Computed values

Within ωB97M-V without VV10//ωB97X-D3(BJ), gaseous Sr(C5Me5)2 (name: bis(pentamethylcyclopentadienyl)strontium) is found to have a total dipole moment of 2.24 D.
Within HSE06, Al on Ti's site in a stack of monoclinic HfO2(010) between TiN(001) electrodes (in the electrode's outer plane at interface 1, at a site bonded to 5 N + 1 O, 9.4×10¹³ per cm²) (remark: one site in one model; a hybrid's energy for a metal is a doubtful reference; not checked against measurements) is found to have an E_f at the electrode Fermi level, relative to fcc Al and hcp Ti of 1.55 eV.